Calculated properties

[LAK + Boltzmann transport with a constant relaxation time] orthorhombic GaLaPt in Pnma, r2SCAN-optimized geometry with lattice parameters b < a < c (remark: the same calculation in r2SCAN missed its lab check on Hall coefficients for a constant mean free path; the mean Hall coefficient's sign depends on the scattering that is assumed): initial slope dρ_H/dB of the ordinary Hall resistivity for B ∥ a at 295 K (negative if electron-like) = 5.05 ×10⁻¹⁰ m³/C, ordinary Hall coefficient for B ∥ b and ω_cτ ≪ 1 at 295 K (R_H < 0 for electrons) = -2.93 ×10⁻¹⁰ m³/C, ordinary Hall coefficient R_0 in the low-field limit (T = 295 K, H ∥ c, negative for electrons) = 3.42 ×10⁻¹⁰ m³/C, 295 K ordinary Hall coeff. (low field, avg. over directions, − for electrons, + for holes) = 1.85 ×10⁻¹⁰ m³/C
[r2SCAN on r2SCAN+rVV10 geometries] carbon-doped oxide (SiCOH) with two CH3 for every three Si (amorphous Si27C18O45H54 model), reaction Si-O + H2 → Si-H + H-O of one molecule with one Si-O bond, at one 1.63 Å bond selected for a low product energy, attacked Si coordinated by 3 O and 1 C, leaving O by 2 Si, Si–O–Si angle 140° (remark: not checked against measurements; the glass is a bond-switching model): E(pre-reaction complex) − E(empty glass) − E(free molecule) = -0.03 eV
[HSE06 on r2SCAN geometries] In-Ga-Zn oxide (amorphous, 3:1:1 metal atomic ratio), O atom (bonded to 2 In and 2 Zn; 2.70 Å from the defect) at an O vacancy (charge +2; the missing O was bonded to 2 In and 1 Zn; nearest metals In at 2.6 Å, In at 2.6 Å, Zn at 2.9 Å, Ga at 3.1 Å and In at 3.5 Å) (remark: such values missed their lab check; a learned potential made the glass; includes a lasting rearrangement of the glass): electric quadrupole coupling constant C_Q of the O-17 nucleus = 3.20 MHz
[HSE06 on r2SCAN geometries] In-Ga-Zn oxide (amorphous, 1:1:2 metal atomic ratio), O atom (bonded to 1 In, 1 Ga and 1 Zn at 1.96 to 2.14 Å), defect-free, melt-quenched sample 3 (remark: such values missed their lab check; a learned potential made the glass): electric quadrupole coupling constant C_Q of the O-17 nucleus = 4.66 MHz
[DD-PBE0] interstitial H2 molecule in amorphous In-Ga-Zn oxide (In:Ga:Zn = 3:2:1), averaged over void-adjacent sites (remark: a learned potential made the glass; not checked against measurements): lowest single-step barrier for H2 → M–H + OH (q = 0) = 0.56 eV, lowest single-hop diffusion barrier for H2 (q = 0) = 1.06 eV
[optB88-vdW//rev-vdW-DF2] the reaction HCOOH* → HCO* + OH* on Ru(0001) precovered with 1.9 (EtCp) per nm², 1.59 nm² cell (remark: the same calculation in rev-vdW-DF2 missed its lab check on clean surfaces' barriers; an adsorbed state may be short-lived): reverse barrier height, E_b,rev, from products at infinite separation on the surface = 0.59 eV
[ωB97M-V//r2SCAN+rVV10] amorphous SiO2 with 4.1 OH per 100 Å² of surface, reaction [C4H7O2]* + HfCp(NMe2)3 → NMe2* + [C4H7O2]Hf(C5H5)(NMe2)2 (HfCp(NMe2)3 = (cyclopentadienyl)tris(dimethylamido)hafnium) at a full inhibitor layer of butanoic acid (bound by nPrCOOH + OH* → C4H7O2* + H2O; 3.4 per nm²), 1.45 nm² surface unit cell (remark: not checked against measurements; from a constrained structure, not a true saddle; one patch of a glass that a learned potential made; the slab has a lower form): transition-state energy referenced to the reactants at infinite separation = 0.89 eV, E_TS − E_IS, with the adsorbed state as initial state (IS) = 1.86 eV
[ωB97M-V//ωB97X-D3(BJ)] gas-phase dissociation nPrOH → nPr + OH, parent molecule: 1-propanol (remark: not checked against measurements): energy required to break the bond at T = 0 K = 3.98 eV
[HSE06] 4H-silicon carbide, boron replacing carbon complexed with phosphorus replacing carbon, global-minimum configuration found for each charge state (remark: not checked against measurements): lowest principal elastic dipole moment at charge 0 (positive sign: defect expands the lattice) = 23.2 eV, intermediate principal elastic dipole component, charge 0 (sign convention: positive = expansive) = 24.5 eV, elastic dipole tensor, max. principal value (q = 0, > 0 for expansion) = 24.6 eV
[r2SCAN+rVV10//rev-vdW-DF2] SiH3SiH2SiH2* → SiH2SiH2* + SiH3* on the Si-terminated TiSi(210) surface (b < c < a) (remark: the same calculation in rev-vdW-DF2 missed its lab check; an adsorbate has partly split): activation energy (E_a) relative to the adsorbed reactant state = 0.63 eV
[CCSD(T)//ωB97X-D3(BJ)] gas-phase dissociative ionization e⁻ + SiH3(OtBu) → SiH3 + OtBu⁺ (rearranged) + 2 e⁻ (remark: not checked against measurements): thermodynamic energy threshold E_thr at 0 K = 10.72 eV
[PBEsol on HSE06 geometries] C-type yttria, native oxygen interstitial, charge +1, spin 1/2, about C1 symmetry, nucleus: Y with 7 O at 2.18 to 2.33 Å, 2.31 Å from the atom with the most spin: integrated spin magnetization in the atom's Voronoi volume = -0.005 electrons
[ωB97M-V//ωB97X-D3(BJ)] gas-phase dissociation GeH3(OtBu)⁺ → GeH2(OtBu)⁺ + H (remark: not checked against measurements): E_diss at 0 K = 1.36 eV
[TASK] silicon vacancy close to the Si(001)/Si4O5N2 interface, 8.9 Å into Si from interface 2, 4-fold Si-coordinated site (remark: one site in one model; one charge is only metastable; a nearby site is lower; a lower state of another sort isn't counted; the same calculation in HSE06 missed its lab check): thermodynamic transition level ε(+2/+1) relative to the Si valence band maximum = -0.36 eV
[rev-vdW-DF2//r2SCAN+rVV10] ZnMe2 adsorbed on bare monoclinic ZrO2(-111), molecular adsorption, coverage 0.75 nm⁻² (remark: not checked against measurements): adsorption energy, defined as E(adsorbate/surface) − E(surface) − E(free adsorbate) = -0.78 eV
[ωB97X-D3(BJ)] gaseous AlCl3(PH3), name: trichloro(phosphine)aluminium: Al(center)–Cl(ligand) distance = 2.103 Å, Al–P separation = 2.451 Å, chlorine–aluminum–chlorine angle = 117 degrees, angle subtended at Al by Cl and P = 100 degrees
[HISS] substitutional N at the O site in a-InGaZnO with In:Ga:Zn = 2:2:1, on O site, pre-defect bond distances 1.91 Å to Zn and 2.14/2.18/2.25 Å to In (remark: a learned potential made the glass; not checked against measurements, and a related check on crystals missed; one site in one model): (+/-) thermodynamic transition level below the conduction band edge = 1.11 eV, (+/-) thermodynamic transition level above the valence band edge = 2.42 eV
[rev-vdW-DF2 with HSE06 band edges] orthorhombic AsGeSe in Pnna, sulfur replacing selenium, chemical potentials referenced to the elemental phases (remark: not checked against measurements): formation energy with the Fermi level at midgap = -0.16 eV, ground-state defect charge for E_F − E_V = E_g/2 = 0.00 e
[r2SCAN with HSE06 band edges] CuAu-ordered GaAlAs2 in P-4m2, interstitial Li, an ordered alloy, with the pure elements as reservoirs (remark: a lower state may be missing; not checked against measurements): formation energy with the Fermi level at midgap = -0.42 eV, ground-state defect charge for E_F − E_V = E_g/2 = 1 e
[ωB97X-D3(BJ)] transition state for the gas-phase abstraction reaction ScCl3 + SiH3 → ScCl2 + SiH3Cl, on the doublet potential energy surface: breaking scandium–chlorine bond distance = 2.47 Å, MBO(Sc–Cl) for the breaking bond = 0.50, r(Si–Cl) for the bond being formed = 2.24 Å, Mayer's bond order for the nascent silicon-chlorine bond = 0.74
[LAK] C on O's site in a stack of orthorhombic Hf0.5Zr0.5O2 between TiN(111) electrodes with 5.6 more O per nm², 1.4 Å from the electrode's outer plane at interface 2, at a site bonded to 3 Ti + 1 Zr, 6.3×10¹³ per cm² (remark: one site in one model; not checked against measurements): formation energy at the electrode Fermi level, referenced to graphite and molecular O2 = 4.39 eV
[HSE06 on r2SCAN geometries] amorphous InGaZnO4 cooled from the melt at 3 K/ps, O atom (bonded to 1 In, 1 Ga and 1 Zn; 3.97 Å from the defect) at interstitial H (charge +1; as a hydroxyl; nearest metals Zn at 2.3 Å, Ga at 2.4 Å, Zn at 2.4 Å, In at 2.6 Å and Zn at 2.7 Å) (remark: such values missed their lab check; a learned potential made the glass): electric quadrupole coupling constant C_Q of the O-17 nucleus = 3.62 MHz
[B2GP-PLYP-D3(BJ)//ωB97X-D3(BJ)] gaseous Ni(allyl)⁻, triplet, anion of: (allyl)nickel (remark: the singlet is spin-contaminated, so the true gap is probably about twice this): singlet–triplet electronic energy gap (E_S − E_T) = 0.18 eV
[RPBE//r2SCAN+rVV10] otherwise H-covered Si(001)-2×1, reaction AsH2C(CH3)3(g) → AsHC(CH3)3* + H* (dissociative adsorption) at the two atoms of one dimer (bare Ge and bare Ge), 2.36 nm² cell (remark: r2SCAN+rVV10 missed its lab check on barriers): surface reaction barrier from the adsorbed reactant, E_act = 0.59 eV, apparent barrier referenced to separated reactants = 0.30 eV, reverse reaction barrier = 1.24 eV